## hexagonal LaAl3Ge2 in P6_3/mmc, no. 194
HSE06 results
remark: doubtful
near-Fermi-level density of states (DOS, window half-width ≈ 0.4 eV): 0.372 states/eV per atom

## monoclinic Sc2Pd5Au5 in C2/m, no. 12
HSE12s results
near-Fermi-level density of states (DOS, window half-width ≈ 0.4 eV): 0.248 states/eV per atom

## Fe4PtPd in F-43m, Au substituting for Fe, 6.25% Au
r²SCAN results
near-Fermi-level density of states (DOS, window half-width ≈ 0.4 eV): 0.499 states/eV per atom
spin polarisation of the electronic states near the Fermi level: -48.56 %
total magnetization of the cell: 45.01 μ_B
largest local magnetic moment (spin contribution): 2.991 μ_B

## LaFeAl11 in P-1
SCAN results
near-Fermi-level density of states (DOS, window half-width ≈ 0.4 eV): 0.439 states/eV per atom